Relaxed structures from a DFT study of In on Si's site at the threading edge (a-type) dislocation in SiC (P63mc)

They can include metastable forms and reference structures, such as a clean host or a free molecule. Learned potentials proposed many of the starting structures, and made any amorphous part.

The defect in the perfect supercell (C240InSi239, charge +2, net moment 1 μB), relaxed in r2SCAN:
480
Lattice="15.3883 -15.992 0 15.3883 15.992 0 0 0 10.0766" pbc="T T T"
Si 16.927 -13.314 0.047
Si 12.308 -10.658 0.001
Si 7.695 -7.998 0
Si 10.771 -7.994 0
Si 13.847 -7.989 -0.001
Si 20.007 -7.989 0
Si 6.158 -5.336 0.001
Si 9.234 -5.331 0
Si 12.31 -5.327 -0.001
Si 21.544 -5.327 -0.001
Si 24.62 -5.331 -0.001
Si 4.621 -2.672 -0.001
Si 7.698 -2.667 -0.001
Si 10.774 -2.664 -0.001
Si 13.85 -2.662 -0.001
Si 3.087 -0.006 0.05
Si 6.162 0 -0.001
Si 9.238 0.001 0
Si 12.314 0.002 0
Si 15.389 0.002 -0.001
Si 18.465 0.002 -0.001
Si 21.541 0.002 -0.001
Si 24.616 0.001 -0.001
Si 4.617 2.668 0
Si 7.697 2.668 0.002
Si 10.774 2.667 0
Si 13.851 2.666 0
Si 16.927 2.666 0
Si 20.003 2.666 0
Si 23.08 2.667 0
Si 26.157 2.668 0
Si 6.158 5.335 0.001
Si 9.235 5.332 0
Si 12.312 5.33 0
Si 15.389 5.329 0
Si 18.465 5.329 0
Si 21.543 5.33 0
Si 24.619 5.332 0
Si 7.695 7.998 0
Si 10.771 7.994 0
Si 13.849 7.993 0
Si 16.927 7.992 0.001
Si 20.005 7.993 0.001
Si 12.308 10.656 0
Si 15.388 10.656 0.001
Si 18.466 10.656 0.002
Si 16.927 13.323 0
Si 15.379 15.986 0.047
C 13.849 -13.326 1.887
C 16.927 -13.302 1.925
C 12.309 -10.66 1.888
C 15.383 -10.651 1.882
C 18.471 -10.651 1.882
C 7.694 -7.999 1.888
C 10.771 -7.996 1.888
C 13.847 -7.991 1.886
C 16.927 -7.991 1.886
C 20.007 -7.991 1.886
C 6.157 -5.337 1.888
C 9.234 -5.332 1.887
C 12.31 -5.329 1.887
C 15.388 -5.328 1.886
C 18.466 -5.327 1.886
C 21.544 -5.329 1.887
C 24.62 -5.332 1.887
C 4.621 -2.676 1.884
C 7.697 -2.668 1.887
C 10.773 -2.665 1.887
C 13.85 -2.664 1.887
C 16.927 -2.664 1.887
C 20.004 -2.664 1.887
C 23.081 -2.665 1.886
C 26.157 -2.668 1.886
C 3.098 -0.014 1.927
C 6.165 -0.001 1.884
C 9.238 0 1.887
C 12.313 0 1.887
C 15.389 0 1.887
C 18.465 0.001 1.887
C 21.542 0 1.887
C 24.616 0 1.886
C 27.689 -0.001 1.882
C 30.756 -0.013 1.924
C 4.617 2.666 1.888
C 7.696 2.665 1.889
C 10.773 2.665 1.888
C 13.85 2.665 1.888
C 16.927 2.665 1.887
C 20.004 2.665 1.887
C 23.081 2.665 1.887
C 26.158 2.665 1.888
C 6.157 5.332 1.888
C 9.234 5.33 1.888
C 12.311 5.329 1.888
C 15.388 5.329 1.888
C 18.466 5.329 1.888
C 21.543 5.329 1.888
C 24.621 5.33 1.888
C 7.695 7.996 1.887
C 10.771 7.993 1.887
C 13.849 7.993 1.888
C 16.927 7.993 1.888
C 20.005 7.993 1.888
C 12.308 10.655 1.887
C 15.388 10.657 1.888
C 18.466 10.657 1.889
C 13.845 13.316 1.882
C 16.927 13.323 1.888
Si 15.383 -14.212 2.529
Si 13.848 -11.546 2.518
Si 16.927 -11.521 2.518
Si 9.233 -8.885 2.519
Si 12.309 -8.881 2.519
Si 15.386 -8.874 2.516
Si 18.468 -8.874 2.516
Si 21.544 -8.881 2.519
Si 7.697 -6.222 2.519
Si 10.773 -6.218 2.519
Si 13.849 -6.213 2.518
Si 16.927 -6.212 2.518
Si 20.005 -6.213 2.518
Si 23.081 -6.218 2.518
Si 6.161 -3.561 2.517
Si 9.237 -3.555 2.518
Si 12.312 -3.551 2.518
Si 21.542 -3.551 2.518
Si 24.617 -3.555 2.518
Si 15.389 -3.55 2.518
Si 18.465 -3.55 2.518
Si 1.538 -0.896 2.529
Si 4.639 -0.902 2.519
Si 7.703 -0.89 2.517
Si 10.776 -0.888 2.519
Si 13.851 -0.886 2.519
Si 16.927 -0.886 2.519
Si 20.003 -0.886 2.519
Si 23.078 -0.888 2.518
Si 26.151 -0.89 2.516
Si 29.214 -0.902 2.517
Si 3.082 1.781 2.53
Si 6.158 1.777 2.519
Si 9.236 1.778 2.519
Si 12.312 1.778 2.519
Si 15.389 1.778 2.519
Si 18.465 1.778 2.519
Si 21.542 1.778 2.519
Si 24.618 1.778 2.519
Si 27.695 1.777 2.518
Si 4.617 4.446 2.519
Si 7.696 4.444 2.52
Si 10.773 4.442 2.52
Si 13.85 4.442 2.519
Si 16.927 4.442 2.519
Si 20.004 4.442 2.519
Si 23.081 4.442 2.519
Si 26.158 4.444 2.519
Si 9.233 7.107 2.519
Si 12.31 7.106 2.519
Si 15.388 7.105 2.52
Si 18.466 7.105 2.52
Si 21.544 7.106 2.52
Si 10.769 9.769 2.518
Si 13.848 9.769 2.519
Si 16.927 9.769 2.52
Si 20.006 9.769 2.52
Si 12.304 12.431 2.516
Si 15.386 12.433 2.518
Si 18.467 12.433 2.519
C 15.385 -14.214 4.42
C 13.85 -11.547 4.413
C 16.927 -11.508 4.391
C 9.234 -8.886 4.413
C 12.31 -8.883 4.413
C 15.385 -8.871 4.41
C 18.469 -8.871 4.41
C 21.544 -8.883 4.413
C 7.697 -6.224 4.413
C 10.773 -6.219 4.413
C 13.848 -6.213 4.411
C 16.927 -6.213 4.411
C 20.006 -6.213 4.411
C 23.082 -6.219 4.412
C 6.164 -3.564 4.411
C 9.237 -3.557 4.412
C 12.312 -3.552 4.412
C 15.389 -3.551 4.412
C 18.466 -3.551 4.412
C 21.543 -3.552 4.412
C 24.617 -3.557 4.412
C 1.538 -0.896 4.419
C 4.652 -0.911 4.395
C 7.706 -0.893 4.411
C 10.776 -0.889 4.412
C 13.851 -0.888 4.412
C 16.927 -0.888 4.412
C 20.003 -0.888 4.412
C 23.078 -0.889 4.412
C 26.148 -0.893 4.41
C 29.202 -0.912 4.391
C 3.08 1.778 4.421
C 6.157 1.774 4.414
C 9.235 1.776 4.413
C 12.312 1.776 4.413
C 15.389 1.776 4.413
C 18.466 1.776 4.413
C 21.542 1.777 4.413
C 24.619 1.776 4.413
C 27.697 1.775 4.413
C 4.616 4.445 4.414
C 7.694 4.442 4.414
C 10.772 4.441 4.413
C 13.85 4.441 4.413
C 16.927 4.44 4.413
C 20.005 4.441 4.413
C 23.082 4.441 4.413
C 26.16 4.442 4.413
C 9.232 7.106 4.413
C 12.31 7.105 4.413
C 15.388 7.104 4.413
C 18.466 7.104 4.413
C 21.544 7.105 4.413
C 10.768 9.768 4.412
C 13.848 9.768 4.413
C 16.927 9.769 4.414
C 20.006 9.768 4.414
C 12.302 12.428 4.41
C 15.386 12.434 4.414
C 18.468 12.434 4.414
Si 13.848 -13.327 5.04
Si 16.926 -13.29 5.008
Si 12.309 -10.66 5.037
Si 15.384 -10.647 5.035
Si 18.47 -10.647 5.036
Si 10.77 -7.997 5.038
Si 13.845 -7.989 5.037
Si 16.927 -7.989 5.036
Si 20.009 -7.989 5.037
Si 6.158 -5.341 5.038
Si 9.234 -5.334 5.038
Si 12.309 -5.329 5.037
Si 15.387 -5.327 5.037
Si 18.467 -5.327 5.037
Si 21.545 -5.329 5.037
Si 24.62 -5.334 5.037
Si 4.625 -2.68 5.037
Si 7.699 -2.67 5.037
Si 10.774 -2.666 5.038
Si 13.85 -2.664 5.038
Si 16.927 -2.664 5.038
Si 20.004 -2.664 5.037
Si 23.08 -2.666 5.037
Si 26.155 -2.67 5.036
Si 3.105 -0.02 5.004
Si 6.169 -0.005 5.036
Si 9.241 -0.001 5.037
Si 12.314 0 5.038
Si 15.389 0 5.038
Si 18.465 0 5.038
Si 21.54 0 5.037
Si 24.613 -0.001 5.037
Si 27.685 -0.005 5.035
Si 30.746 -0.021 5.004
Si 4.618 2.665 5.041
Si 7.697 2.664 5.038
Si 10.774 2.664 5.038
Si 13.851 2.664 5.038
Si 16.927 2.663 5.038
Si 20.004 2.664 5.038
Si 23.08 2.664 5.038
Si 26.157 2.665 5.037
Si 6.157 5.332 5.038
Si 9.235 5.328 5.038
Si 12.312 5.327 5.038
Si 15.389 5.327 5.038
Si 18.465 5.327 5.038
Si 21.543 5.328 5.038
Si 24.62 5.329 5.038
Si 7.696 7.995 5.038
Si 10.772 7.991 5.037
Si 13.85 7.99 5.038
Si 16.927 7.99 5.038
Si 20.005 7.99 5.038
Si 23.082 7.991 5.038
Si 12.308 10.651 5.037
Si 15.388 10.654 5.038
Si 18.467 10.654 5.038
Si 13.84 13.312 5.035
Si 16.927 13.32 5.04
C 16.927 -13.094 6.838
C 3.282 -0.124 6.836
C 30.576 -0.122 6.835
C 13.847 -13.324 6.928
C 12.306 -10.657 6.926
C 15.372 -10.618 6.923
C 18.482 -10.618 6.923
C 7.696 -8 6.926
C 10.771 -7.995 6.926
C 13.844 -7.981 6.924
C 16.927 -7.982 6.923
C 20.011 -7.981 6.924
C 6.163 -5.344 6.925
C 9.235 -5.333 6.926
C 12.31 -5.326 6.925
C 15.388 -5.325 6.925
C 18.466 -5.325 6.925
C 21.545 -5.326 6.925
C 24.619 -5.333 6.925
C 4.644 -2.702 6.924
C 7.704 -2.672 6.925
C 10.775 -2.665 6.925
C 13.851 -2.663 6.925
C 16.927 -2.663 6.925
C 20.004 -2.663 6.925
C 23.079 -2.665 6.925
C 26.151 -2.671 6.924
C 6.196 -0.008 6.924
C 9.246 -0.002 6.925
C 12.315 0 6.925
C 15.389 0.001 6.925
C 18.465 0.001 6.925
C 21.539 0 6.925
C 24.608 -0.001 6.924
C 27.659 -0.008 6.923
C 4.619 2.668 6.929
C 7.699 2.667 6.926
C 10.774 2.665 6.926
C 13.851 2.665 6.926
C 16.927 2.665 6.926
C 20.004 2.665 6.926
C 23.08 2.666 6.926
C 26.155 2.667 6.926
C 6.159 5.335 6.926
C 9.235 5.331 6.926
C 12.311 5.329 6.926
C 15.389 5.328 6.926
C 18.466 5.328 6.926
C 21.543 5.329 6.926
C 24.619 5.331 6.926
C 7.695 7.997 6.926
C 10.77 7.992 6.925
C 13.849 7.991 6.926
C 16.927 7.99 6.926
C 20.005 7.991 6.926
C 12.303 10.649 6.924
C 15.387 10.652 6.926
C 18.467 10.652 6.927
C 13.823 13.291 6.923
C 16.927 13.318 6.929
Si 12.304 -12.435 7.56
Si 15.375 -12.396 7.558
Si 18.478 -12.396 7.558
Si 10.766 -9.772 7.558
Si 13.834 -9.754 7.56
Si 16.927 -9.757 7.558
Si 20.02 -9.754 7.56
Si 9.232 -7.11 7.558
Si 12.304 -7.101 7.558
Si 15.385 -7.1 7.558
Si 18.469 -7.1 7.558
Si 21.55 -7.101 7.558
Si 4.624 -4.469 7.562
Si 7.697 -4.449 7.559
Si 10.771 -4.442 7.558
Si 13.848 -4.439 7.558
Si 16.927 -4.439 7.558
Si 20.006 -4.439 7.558
Si 23.083 -4.442 7.558
Si 26.157 -4.449 7.558
Si 3.103 -1.817 7.562
Si 6.167 -1.787 7.56
Si 9.239 -1.778 7.559
Si 12.313 -1.776 7.558
Si 15.389 -1.776 7.558
Si 18.465 -1.776 7.558
Si 21.541 -1.776 7.558
Si 24.615 -1.778 7.558
Si 27.687 -1.786 7.559
In 1.536 0.895 7.57
Si 4.658 0.884 7.563
Si 7.717 0.892 7.561
Si 10.781 0.889 7.559
Si 13.852 0.888 7.558
Si 16.927 0.888 7.558
Si 20.002 0.888 7.558
Si 23.073 0.889 7.558
Si 26.137 0.892 7.56
Si 29.197 0.882 7.56
Si 6.161 3.557 7.56
Si 9.238 3.555 7.559
Si 12.313 3.552 7.558
Si 15.389 3.551 7.558
Si 18.465 3.551 7.558
Si 21.541 3.552 7.558
Si 24.616 3.555 7.558
Si 7.699 6.22 7.558
Si 10.774 6.215 7.558
Si 13.851 6.214 7.558
Si 16.927 6.213 7.558
Si 20.004 6.214 7.558
Si 23.08 6.215 7.558
Si 9.234 8.882 7.558
Si 12.309 8.873 7.559
Si 15.389 8.874 7.558
Si 18.465 8.874 7.559
Si 21.545 8.873 7.559
Si 13.842 11.523 7.56
Si 16.927 11.536 7.56
Si 15.362 14.177 7.56
C 12.309 -12.437 9.452
C 15.391 -12.434 9.452
C 18.464 -12.434 9.453
C 10.77 -9.772 9.452
C 13.844 -9.766 9.45
C 16.927 -9.767 9.45
C 20.01 -9.766 9.451
C 9.232 -7.108 9.452
C 12.308 -7.104 9.451
C 15.387 -7.104 9.451
C 18.467 -7.103 9.451
C 21.546 -7.104 9.451
C 4.618 -4.451 9.452
C 7.695 -4.444 9.452
C 10.771 -4.441 9.451
C 13.849 -4.44 9.451
C 16.927 -4.44 9.451
C 20.006 -4.44 9.451
C 23.083 -4.441 9.451
C 26.16 -4.444 9.451
C 3.081 -1.779 9.455
C 6.158 -1.78 9.452
C 9.235 -1.777 9.451
C 12.311 -1.776 9.451
C 15.388 -1.776 9.451
C 18.466 -1.776 9.451
C 21.543 -1.776 9.451
C 24.62 -1.777 9.451
C 27.696 -1.779 9.45
C 4.617 0.886 9.455
C 7.7 0.89 9.452
C 10.775 0.889 9.451
C 13.851 0.889 9.451
C 16.927 0.889 9.451
C 20.004 0.889 9.451
C 23.079 0.889 9.451
C 26.154 0.89 9.45
C 29.238 0.886 9.452
C 6.157 3.555 9.453
C 9.235 3.554 9.452
C 12.312 3.553 9.451
C 15.389 3.553 9.451
C 18.466 3.553 9.451
C 21.543 3.553 9.451
C 24.619 3.554 9.451
C 7.696 6.22 9.452
C 10.773 6.218 9.451
C 13.85 6.217 9.451
C 16.927 6.216 9.452
C 20.004 6.217 9.452
C 23.081 6.218 9.452
C 9.234 8.884 9.451
C 12.31 8.88 9.451
C 15.389 8.88 9.452
C 18.466 8.88 9.452
C 21.544 8.88 9.452
C 13.848 11.541 9.451
C 16.927 11.545 9.453
C 15.386 14.214 9.453
C 1.541 0.888 9.674
Si 13.849 -13.324 10.075
Si 15.385 -10.652 10.074
Si 18.469 -10.652 10.074
Si 16.927 -7.988 10.075
Si 15.388 -5.325 10.075
Si 18.466 -5.325 10.075
Si 16.927 -2.662 10.075
Si 20.004 -2.662 10.075
Si 23.08 -2.664 10.075
Si 26.156 -2.667 10.075
Si 27.692 0 10.074
Si 13.845 13.32 10.074

The defect in the perfect supercell (C240InSi239, charge +2, net moment 1 μB), relaxed in r2SCAN:
480
Lattice="15.3883 -15.992 0 15.3883 15.992 0 0 0 10.0766" pbc="T T T"
Si 13.827 -13.286 0.002
Si 16.949 -13.285 0.003
Si 12.303 -10.634 0.003
Si 18.473 -10.634 0.003
Si 7.695 -7.995 -0.001
Si 10.77 -7.985 0
Si 20.006 -7.985 0
Si 23.081 -7.994 -0.001
Si 9.235 -5.327 -0.001
Si 21.541 -5.327 -0.001
Si 3.118 0 0.004
Si 6.178 -0.005 0.003
Si 9.241 -0.001 0
Si 12.313 0.001 -0.001
Si 21.535 -0.001 -0.001
Si 24.598 -0.005 0.002
Si 27.658 0.001 0.002
Si 4.626 2.674 0.002
Si 7.699 2.667 0
Si 10.774 2.665 -0.001
Si 13.85 2.665 -0.001
Si 16.926 2.665 -0.001
Si 20.003 2.665 -0.001
Si 23.077 2.666 0
Si 26.151 2.673 0.002
Si 6.158 5.337 0
Si 9.232 5.33 -0.001
Si 12.31 5.328 -0.001
Si 15.388 5.328 -0.001
Si 18.466 5.328 -0.001
Si 21.544 5.329 -0.001
Si 24.619 5.336 0
Si 10.765 7.989 0
Si 13.847 7.989 0
Si 16.929 7.989 0
Si 20.011 7.989 0
Si 12.294 10.641 0.002
Si 15.388 10.647 0.002
Si 18.482 10.641 0.002
Si 13.833 13.284 -0.001
Si 16.942 13.284 0
In 15.387 15.985 0.019
C 13.85 -13.324 1.891
C 16.927 -13.323 1.891
C 12.308 -10.654 1.887
C 15.388 -10.656 1.884
C 18.468 -10.653 1.887
C 7.694 -7.997 1.887
C 10.771 -7.992 1.887
C 13.849 -7.992 1.886
C 16.927 -7.991 1.886
C 20.005 -7.992 1.887
C 6.157 -5.333 1.886
C 9.233 -5.33 1.886
C 12.31 -5.328 1.886
C 15.388 -5.328 1.886
C 18.465 -5.328 1.886
C 21.542 -5.33 1.886
C 24.619 -5.333 1.886
C 4.619 -2.668 1.884
C 7.696 -2.666 1.886
C 10.772 -2.665 1.886
C 13.849 -2.664 1.886
C 16.926 -2.664 1.886
C 20.003 -2.665 1.886
C 23.08 -2.666 1.886
C 26.157 -2.668 1.884
C 3.078 -0.002 1.891
C 6.161 -0.001 1.887
C 9.236 -0.001 1.887
C 12.311 0 1.887
C 15.388 0 1.886
C 18.464 0 1.886
C 21.54 -0.001 1.887
C 24.615 -0.001 1.887
C 27.698 -0.002 1.89
C 4.618 2.667 1.888
C 7.695 2.665 1.887
C 10.772 2.664 1.887
C 13.849 2.664 1.887
C 16.927 2.664 1.887
C 20.004 2.664 1.887
C 23.081 2.665 1.887
C 26.158 2.667 1.887
C 6.156 5.332 1.887
C 9.232 5.329 1.887
C 12.31 5.328 1.887
C 15.388 5.328 1.887
C 18.466 5.328 1.887
C 21.544 5.329 1.887
C 24.62 5.332 1.887
C 7.693 7.996 1.886
C 10.769 7.992 1.887
C 13.848 7.991 1.887
C 16.928 7.991 1.887
C 20.007 7.991 1.887
C 12.306 10.653 1.887
C 15.388 10.655 1.888
C 18.47 10.653 1.887
C 13.848 13.323 1.89
C 16.928 13.323 1.89
C 0.001 0.001 2.122
Si 13.847 -11.54 2.518
Si 16.928 -11.54 2.518
Si 9.233 -8.882 2.519
Si 12.31 -8.876 2.52
Si 15.388 -8.877 2.518
Si 18.466 -8.876 2.52
Si 21.543 -8.882 2.519
Si 7.696 -6.219 2.519
Si 10.772 -6.215 2.519
Si 13.849 -6.213 2.519
Si 16.926 -6.213 2.519
Si 20.003 -6.215 2.519
Si 23.079 -6.219 2.519
Si 6.159 -3.556 2.518
Si 9.235 -3.553 2.519
Si 12.311 -3.551 2.519
Si 15.388 -3.55 2.519
Si 18.464 -3.551 2.519
Si 21.54 -3.553 2.519
Si 24.617 -3.556 2.518
Si 4.623 -0.891 2.518
Si 7.7 -0.89 2.52
Si 10.774 -0.888 2.519
Si 13.85 -0.887 2.519
Si 16.926 -0.887 2.519
Si 20.001 -0.888 2.519
Si 23.076 -0.89 2.52
Si 26.153 -0.891 2.517
Si 3.079 1.78 2.52
Si 6.158 1.778 2.519
Si 9.235 1.777 2.519
Si 12.311 1.777 2.519
Si 15.388 1.777 2.519
Si 18.465 1.777 2.519
Si 21.541 1.777 2.519
Si 24.618 1.778 2.519
Si 27.696 1.779 2.52
Si 4.617 4.447 2.519
Si 7.694 4.443 2.519
Si 10.771 4.441 2.519
Si 13.849 4.441 2.519
Si 16.927 4.441 2.519
Si 20.004 4.441 2.519
Si 23.082 4.443 2.519
Si 26.158 4.446 2.519
Si 9.23 7.106 2.519
Si 12.309 7.105 2.519
Si 15.388 7.104 2.519
Si 18.467 7.104 2.519
Si 21.545 7.106 2.519
Si 10.766 9.768 2.52
Si 13.847 9.768 2.519
Si 16.928 9.768 2.519
Si 20.009 9.768 2.52
Si 12.305 12.432 2.517
Si 15.388 12.433 2.521
Si 18.471 12.432 2.517
Si 15.388 -14.203 2.567
Si 1.548 -0.896 2.567
Si 29.228 -0.896 2.566
C 15.388 -14.191 4.45
C 13.847 -11.538 4.408
C 16.928 -11.538 4.408
C 9.234 -8.884 4.412
C 12.31 -8.879 4.412
C 15.388 -8.878 4.411
C 18.466 -8.878 4.412
C 21.542 -8.884 4.412
C 7.696 -6.221 4.412
C 10.772 -6.217 4.412
C 13.849 -6.216 4.412
C 16.927 -6.216 4.412
C 20.004 -6.217 4.412
C 23.08 -6.221 4.412
C 6.159 -3.557 4.411
C 9.235 -3.554 4.412
C 12.311 -3.553 4.412
C 15.388 -3.552 4.412
C 18.465 -3.553 4.412
C 21.541 -3.554 4.412
C 24.616 -3.557 4.411
C 4.626 -0.893 4.409
C 7.699 -0.89 4.412
C 10.774 -0.889 4.412
C 13.85 -0.888 4.412
C 16.926 -0.888 4.412
C 20.002 -0.889 4.412
C 23.077 -0.89 4.412
C 26.15 -0.893 4.408
C 29.217 -0.903 4.449
C 3.077 1.776 4.414
C 6.156 1.776 4.412
C 9.233 1.776 4.412
C 12.311 1.776 4.412
C 15.388 1.776 4.412
C 18.465 1.776 4.412
C 21.543 1.776 4.412
C 24.62 1.776 4.412
C 27.699 1.777 4.413
C 4.616 4.444 4.412
C 7.693 4.441 4.412
C 10.771 4.44 4.412
C 13.849 4.44 4.412
C 16.927 4.44 4.412
C 20.005 4.44 4.412
C 23.083 4.441 4.412
C 26.16 4.443 4.412
C 9.23 7.105 4.412
C 12.309 7.105 4.412
C 15.388 7.104 4.412
C 18.467 7.104 4.412
C 21.545 7.105 4.412
C 10.767 9.767 4.412
C 13.848 9.769 4.412
C 16.928 9.769 4.413
C 20.009 9.767 4.412
C 12.302 12.429 4.407
C 15.388 12.435 4.414
C 18.474 12.429 4.408
C 1.559 -0.903 4.451
Si 13.845 -13.312 5.038
Si 16.93 -13.312 5.038
Si 12.308 -10.655 5.035
Si 15.388 -10.654 5.035
Si 18.468 -10.655 5.035
Si 7.694 -7.998 5.037
Si 10.77 -7.993 5.037
Si 13.848 -7.992 5.037
Si 16.927 -7.992 5.037
Si 20.006 -7.993 5.037
Si 6.157 -5.335 5.037
Si 9.233 -5.331 5.037
Si 12.31 -5.329 5.037
Si 15.388 -5.329 5.037
Si 18.465 -5.329 5.037
Si 21.542 -5.331 5.037
Si 24.618 -5.335 5.037
Si 4.621 -2.671 5.035
Si 7.697 -2.668 5.037
Si 10.773 -2.666 5.037
Si 13.85 -2.665 5.037
Si 16.926 -2.665 5.037
Si 20.003 -2.666 5.037
Si 23.079 -2.668 5.037
Si 26.154 -2.671 5.035
Si -0.001 -0.002 5.043
Si 3.091 -0.006 5.039
Si 6.161 -0.002 5.035
Si 9.236 -0.001 5.037
Si 12.312 -0.001 5.037
Si 15.388 -0.001 5.037
Si 18.464 -0.001 5.037
Si 21.539 -0.002 5.037
Si 24.615 -0.003 5.035
Si 27.684 -0.006 5.038
Si 4.617 2.665 5.037
Si 7.696 2.664 5.037
Si 10.773 2.663 5.037
Si 13.85 2.663 5.037
Si 16.926 2.663 5.037
Si 20.003 2.663 5.037
Si 23.08 2.664 5.037
Si 26.159 2.665 5.036
Si 6.156 5.33 5.037
Si 9.233 5.328 5.037
Si 12.31 5.327 5.037
Si 15.388 5.327 5.037
Si 18.465 5.327 5.037
Si 21.543 5.327 5.037
Si 24.62 5.33 5.037
Si 7.693 7.994 5.037
Si 10.77 7.99 5.036
Si 13.849 7.99 5.036
Si 16.927 7.99 5.037
Si 20.006 7.99 5.037
Si 12.307 10.653 5.035
Si 15.388 10.656 5.037
Si 18.469 10.652 5.035
Si 13.838 13.312 5.039
Si 16.937 13.311 5.039
C 13.842 -13.302 6.912
C 16.933 -13.303 6.913
C 12.307 -10.651 6.923
C 15.388 -10.652 6.923
C 18.468 -10.652 6.923
C 7.695 -7.996 6.925
C 10.771 -7.991 6.924
C 13.849 -7.99 6.924
C 16.927 -7.99 6.924
C 20.005 -7.991 6.924
C 6.158 -5.333 6.924
C 9.234 -5.33 6.924
C 12.31 -5.328 6.925
C 15.388 -5.327 6.925
C 18.465 -5.328 6.925
C 21.542 -5.329 6.925
C 24.618 -5.333 6.924
C 4.621 -2.67 6.923
C 7.697 -2.667 6.924
C 10.773 -2.665 6.925
C 13.849 -2.664 6.925
C 16.926 -2.664 6.925
C 20.003 -2.665 6.925
C 23.079 -2.666 6.924
C 26.155 -2.669 6.923
C 3.099 -0.005 6.915
C 6.162 -0.001 6.923
C 9.236 -0.001 6.924
C 12.312 0 6.925
C 15.388 0 6.925
C 18.464 0 6.925
C 21.539 -0.001 6.924
C 24.613 -0.001 6.923
C 27.677 -0.005 6.913
C 4.619 2.668 6.926
C 7.696 2.665 6.925
C 10.772 2.664 6.925
C 13.849 2.664 6.925
C 16.927 2.664 6.925
C 20.003 2.664 6.925
C 23.08 2.665 6.925
C 26.157 2.668 6.926
C 6.156 5.333 6.925
C 9.232 5.329 6.924
C 12.31 5.328 6.924
C 15.388 5.328 6.925
C 18.466 5.328 6.925
C 21.544 5.329 6.924
C 24.62 5.333 6.925
C 7.693 7.996 6.925
C 10.769 7.991 6.924
C 13.848 7.991 6.925
C 16.928 7.991 6.925
C 20.007 7.991 6.924
C 12.305 10.652 6.923
C 15.388 10.654 6.927
C 18.471 10.652 6.923
C 13.834 13.307 6.913
C 16.942 13.307 6.914
C -0.001 -0.002 6.951
Si 1.575 0.912 7.531
Si 29.198 0.913 7.531
Si 15.387 14.165 7.535
Si 12.301 -12.426 7.557
Si 15.387 -12.43 7.551
Si 18.474 -12.427 7.558
Si 10.767 -9.767 7.556
Si 13.847 -9.766 7.556
Si 16.928 -9.766 7.556
Si 20.009 -9.767 7.556
Si 9.231 -7.106 7.556
Si 12.309 -7.104 7.556
Si 15.388 -7.104 7.556
Si 18.466 -7.104 7.557
Si 21.544 -7.106 7.556
Si 4.619 -4.449 7.556
Si 7.695 -4.444 7.556
Si 10.772 -4.442 7.557
Si 13.849 -4.441 7.557
Si 16.926 -4.441 7.557
Si 20.004 -4.442 7.557
Si 23.08 -4.444 7.556
Si 26.157 -4.449 7.556
Si 3.081 -1.783 7.552
Si 6.159 -1.779 7.556
Si 9.235 -1.778 7.556
Si 12.311 -1.777 7.557
Si 15.388 -1.777 7.557
Si 18.464 -1.777 7.557
Si 21.54 -1.778 7.556
Si 24.616 -1.779 7.555
Si 27.694 -1.782 7.551
Si 4.629 0.89 7.558
Si 7.7 0.888 7.556
Si 10.775 0.887 7.556
Si 13.85 0.887 7.557
Si 16.926 0.887 7.556
Si 20.001 0.887 7.556
Si 23.075 0.888 7.556
Si 26.146 0.89 7.557
Si 6.16 3.555 7.556
Si 9.235 3.552 7.556
Si 12.311 3.551 7.556
Si 15.388 3.55 7.556
Si 18.465 3.55 7.556
Si 21.541 3.552 7.556
Si 24.616 3.555 7.556
Si 7.696 6.218 7.556
Si 10.771 6.214 7.556
Si 13.849 6.213 7.556
Si 16.927 6.213 7.556
Si 20.004 6.214 7.556
Si 23.08 6.218 7.556
Si 9.232 8.881 7.556
Si 12.308 8.874 7.556
Si 15.388 8.875 7.557
Si 18.468 8.874 7.556
Si 21.544 8.881 7.556
Si 13.844 11.533 7.558
Si 16.932 11.533 7.559
C 15.388 -12.429 9.446
C 10.764 -9.761 9.449
C 13.848 -9.763 9.45
C 16.929 -9.763 9.45
C 20.013 -9.76 9.449
C 9.231 -7.104 9.45
C 15.388 -7.101 9.45
C 21.545 -7.104 9.45
C 4.621 -4.448 9.45
C 7.696 -4.443 9.45
C 23.08 -4.443 9.45
C 26.155 -4.448 9.449
C 3.079 -1.781 9.447
C 6.16 -1.779 9.45
C 24.615 -1.779 9.449
C 27.697 -1.78 9.446
C 7.706 0.89 9.449
C 10.775 0.889 9.45
C 20 0.888 9.45
C 23.07 0.89 9.449
C 1.742 1.012 9.366
C 29.036 1.011 9.365
C 6.163 3.559 9.45
C 9.235 3.553 9.45
C 12.311 3.552 9.45
C 15.388 3.552 9.45
C 18.465 3.552 9.45
C 21.541 3.553 9.45
C 7.696 6.22 9.45
C 10.771 6.214 9.45
C 13.849 6.214 9.45
C 16.927 6.213 9.45
C 20.006 6.213 9.45
C 9.231 8.882 9.45
C 12.305 8.869 9.449
C 18.472 8.868 9.449
C 15.388 13.982 9.368
C 12.287 -12.401 9.451
C 18.49 -12.401 9.451
C 12.309 -7.103 9.45
C 18.466 -7.103 9.45
C 10.772 -4.44 9.45
C 13.849 -4.439 9.45
C 16.927 -4.439 9.45
C 20.004 -4.441 9.45
C 9.235 -1.777 9.45
C 12.311 -1.776 9.45
C 15.388 -1.776 9.45
C 18.465 -1.776 9.45
C 21.541 -1.777 9.45
C 4.656 0.893 9.451
C 13.85 0.888 9.45
C 16.926 0.888 9.45
C 26.121 0.893 9.45
C 24.614 3.558 9.45
C 23.08 6.22 9.45
C 15.388 8.872 9.45
C 21.545 8.882 9.45
C 13.831 11.507 9.451
C 16.946 11.507 9.452
Si 15.388 -10.648 10.074
Si 13.85 -7.986 10.075
Si 16.926 -7.986 10.075
Si 6.16 -5.333 10.075
Si 12.311 -5.325 10.075
Si 15.388 -5.324 10.075
Si 18.465 -5.325 10.075
Si 24.615 -5.333 10.075
Si 4.623 -2.67 10.074
Si 7.699 -2.667 10.075
Si 10.774 -2.663 10.075
Si 13.85 -2.662 10.075
Si 16.926 -2.662 10.075
Si 20.002 -2.664 10.075
Si 23.077 -2.667 10.075
Si 26.153 -2.67 10.074
Si 15.388 0.002 10.075
Si 18.463 0.001 10.075
